Calculated properties

C$_{14}$H$_{12}$F$_{12}$I$_2$N$_2$ (space group No. 2), 4 GPa by HISS (remark: doubtful) -> harmonic average of the effective mass of holes over crystal directions 3.420 m_e
In$_4$AgAl$_3$ (space group No. 123) by HSE06 -> calculated energy gap 0.00 eV
Mn$_4$Pd$_8$MgInBi$_2$ (space group No. 12) by PBEsol -> lattice parameter a 15.14 Å, b-axis length 4.476 Å, cell length c 7.787 Å, calculated density 10.40 g cm⁻³, average nearest-neighbor distance ⟨d$_{NN}$⟩ 2.679 Å, conventional unit cell angle β 99.65 deg
C18H12P4 (space group P-1), at 3 GPa by r²SCAN+D3(BJ) (remark: doubtful: the gap is so narrow that the bands may be inverted) -> effective mass of electrons 0.28 m_e